Calculated properties

formula  symmetry  theory  remark  mixing enthalpy with respect to P6̄m2 TaNbC₂ and P6̄m2 TaNbP₂ [meV atom⁻¹]
TaNbCP  P6̄m2  DFT-LDA  doubtful: it includes the strain energy of another functional's geometry  356.4